Task: estimate the rev-vdW-DF2 result for the (101) surface of Ta4NbIr5 [P4/mmm] (11.3 Å film).
Answer: E_vac − EF 4.6 eV

Q: What does HSE06 give for a (101) film of Mn2Co4Ga2C (about 8 Å thick (on the ordered crystal's own axes)) (remark: doubtful)?
A: The E_vac − EF is 4.5 eV.

Task: estimate the HSE06 result for the (110) face of Ti3PN [Cmcm, No. 63] (9.1 Å film).
Answer: E_vac − EF 3.7 eV

Task: estimate the r2SCAN result for the (110) face of GaRh2V [P4/mmm, No. 123] (5.9 Å film).
Answer: E_vac − EF 4.6 eV

Task: estimate the HSE12s result for the (10-11) face of Mo5Ta2 [R-3m, No. 166] (11.4 Å film).
Answer: E_vac − EF 3.9 eV

Q: What does PBEsol give for the (101) face of Fe2NdSi2 [I4/mmm, No. 139] (3.7 Å film)?
A: The E_vac − EF is 4.9 eV.

Q: What does LDA give for a thin film exposing the (110) face of AuSn (about 15 Å thick)?
A: The E_vac − EF is 4.5 eV.

Q: What does HSE06 give for a thin film exposing the (100) face of NiScC2 (about 8 Å thick, with Co for the outermost Ni)?
A: The E_vac − EF is 3.7 eV.

Q: What does HSEsol give for the (10-11) surface of Au2AgZn4 [R-3m] (11.1 Å film)?
A: The E_vac − EF is 4.1 eV.

Q: What does v2-sregTM give for the (110) face of CuI2Br [P2_1/m, No. 11] (11.2 Å film) (remark: doubtful: a missing or small moment may come from starting with too little spin, or none)?
A: The E_vac − EF is 6.2 eV.

Q: What does LDA give for the (001) surface of Ir6CoGa5 [Immm] (19.1 Å film)?
A: The E_vac − EF is 5.2 eV.

Q: What does PBEsol give for the (110) face of Al4Ru5Ti [P4/mmm, No. 123] (4.2 Å film)?
A: The E_vac − EF is 4.8 eV.

Task: estimate the r2SCAN result for a neutral Te-on-Bi antisite defect (Te(Bi)) in a sheet of SiBiTe3 (30-atom cell).
Answer: E_vac − EF 4.2 eV

Q: What does r2SCAN give for the (11-20) surface of LaNi2Ga [R-3m] (12.4 Å film)?
A: The E_vac − EF is 3.5 eV.

Task: estimate the r2SCAN result for the (100) face of Pt8Zr [I4/mmm, No. 139] (8.4 Å film).
Answer: E_vac − EF 5.3 eV

Task: estimate the PBEsol+U result for the (100) face of rutile vanadium(IV) oxide (11.3 Å film).
Answer: E_vac − EF 6.0 eV
In experiments on VO2 (P21/c), the work function is 4.81 eV.

Q: What does PBEsol+D3 give for the (100) face of AgLaMgSi2 [I-4m2, No. 119] (8.5 Å film)?
A: The E_vac − EF is 3.7 eV.

Task: estimate the BLYP result for the (11-20) face of GaV2C [R-3m, No. 166] (8.7 Å film).
Answer: E_vac − EF 3.4 eV

Q: What does PBEsol give for a thin film exposing the (110) face of Pt4Ta3 (about 7 Å thick, with Nb for the outermost Ta)?
A: The E_vac − EF is 4.7 eV.

Task: estimate the r2SCAN result for the (10-10) surface of NiIn6Bi2 [P-62m] (13.8 Å film).
Answer: E_vac − EF 4.2 eV

Q: What does HSE06 give for a 2D sheet of NiFeSe4 [C2/m, No. 12] (2 layers)?
A: The E_vac − EF is 5.3 eV.

Q: What does PBEsol give for the (110) face of AlNi2Ta [Fm-3m, No. 225] (6.3 Å film)?
A: The E_vac − EF is 4.5 eV.

Q: What does PBEsol give for the (001) surface of CrCo4 [I4/m] (5.2 Å film) (remark: doubtful)?
A: The E_vac − EF is 4.8 eV.

Task: estimate the PBEsol result for the (111) face of L12 Ir3Ti [Pm-3m, No. 221] (4.4 Å film).
Answer: E_vac − EF 4.9 eV

Task: estimate the WC result for the (010) face of CaAs2 [P2_1/m, No. 11] (7.5 Å film).
Answer: E_vac − EF 3.9 eV

Task: estimate the r2SCAN result for the (100) face of GaPt2SrGe [P4/nmm, No. 129] (8.6 Å film).
Answer: E_vac − EF 3.6 eV

Q: What does HSE06 give for the (110) face of Fe2La2P2N [C2/m, No. 12] (3.5 Å film)?
A: The E_vac − EF is 2.4 eV.

Q: What does SG4 give for the (001) face of Ni3Pt4Ta2 [C2/m, No. 12] (22.6 Å film)?
A: The E_vac − EF is 4.7 eV.

Task: estimate the HSE06 result for the (110) face of CuPtZr4 [P4/mmm, No. 123] (7.0 Å film).
Answer: E_vac − EF 3.7 eV

Task: estimate the HSE12 result for the (100) face of SnPd5 [C2/m, No. 12] (12.4 Å film).
Answer: E_vac − EF 4.7 eV

Task: estimate the PBEsol+D3 result for a neutral Pb vacancy in a sheet of PbZnTe2 (36-atom cell) (remark: doubtful).
Answer: E_vac − EF 5.5 eV

Q: What does HSE06 give for the (110) face of Ga2AuPt [Pmc2_1, No. 26] (9.3 Å film)?
A: The E_vac − EF is 4.2 eV.